{"formula": "the reaction Rh(acac)(cod)* → Rh(cod)* + acac* on Rh(111) precovered with 1.3 acac per nm²", "case": "1.57 nm² cell, acac: acetylacetonate, cod: 1,5-cyclooctadiene", "xc": "RPBE//rev-vdW-DF2", "remark": "the reactant is unbound in this method, so this means little", "activation energy from the adsorbed reactant [eV]": 0.12}
{"formula": "breithauptite (nickel monoantimonide)", "sg": "P6₃/mmc", "case": "(101̄0)-oriented single crystal, current direction [1̄21̄0], completely diffuse boundary scattering at the surfaces", "xc": "r2SCAN + a Boltzmann size-effect model", "remark": "not checked against measurements; its bulk resistivity comes from a calculation that missed its lab check", "thin-film resistivity at 295 K and 5 nm thickness [μΩ cm]": 16.1, "thin-film resistivity at 295 K and 10 nm thickness [μΩ cm]": 12.3, "thin-film resistivity at 295 K and 20 nm thickness [μΩ cm]": 10.1}
{"formula": "α-quartz silicon dioxide", "case": "Hᵢ, charge 0, spin 1/2, about C2 symmetry, nucleus: O with 2 Si at 1.61 Å, 2.36 Å from the atom with the most spin, mean of 2 alike", "xc": "r2SCAN on HSE06 geometries", "remark": "this charge is never the stable one; in a test radical the isotropic part was over 25% off the all-electron value", "Fermi contact hyperfine coupling a_iso of ¹⁷O [MHz]": -17.8, "¹⁷O anisotropic hfi parameter (A∥ − a)/2 [MHz]": -4.78}
{"formula": "amorphous gallium zinc oxide with an atomic Ga:Zn ratio of 1:5", "case": "O atom (bonded to 1 Ga and 2 Zn; 3.00 Å from the defect) at an O vacancy holding one H (charge +1; as H on metal; the missing O was bonded to 1 Ga and 3 Zn; nearest metals Zn at 1.5 Å, Zn at 2.1 Å, Zn at 2.1 Å, Ga at 2.4 Å and Zn at 3.4 Å)", "xc": "r2SCAN", "remark": "such values missed their lab check; a learned potential made the glass; the sign means little, as η is near 1", "¹⁷O quadrupolar coupling constant C_Q [MHz]": -4.48, "asymmetry parameter of the nuclear quadrupole interaction": 0.93}